Calculated properties

Formula; System; Method; Remark; Migration volume (positive if pressure raises the barrier) [Å3]
monoclinic zirconium(IV) oxide; Co_i diffusion, path: the lowest for long-range travel along one line, charge +2; HSE06; "a change of spin could lower the barrier; a rival form or path lies close; not checked against measurements"; 6.6